DFT results

According to DFT-r2SCAN, tetragonal CuGaTi2 in P4/mmm has a density of 6.37 g/cm^3, an energy above the convex hull of competing phases of 28 meV/atom, a cohesive energy E_c of 4.37 eV per atom and a N(E_F) of 0.51 per eV per atom.
At the DFT-r2SCAN level, cubic AsCu7S6 in P213 shows a density of 5.11 g/cm^3, an energy above the convex hull of competing phases of 103 meV/atom and a cohesive energy E_c of 3.60 eV per atom.
At the r2SCAN+rVV10 level, rhombohedral Bi3O6Y in R-3 shows a density of 7.98 g/cm^3, an energy above the convex hull of competing phases of 95 meV/atom and a cohesive energy E_c of 4.82 eV per atom.
At the DFT-r2SCAN level, ZrTa2C2 in Immm shows a density of 11.36 g/cm^3, an energy above the convex hull of competing phases of 50 meV/atom, a cohesive energy E_c of 8.14 eV per atom and a N(E_F) of 0.29 per eV per atom.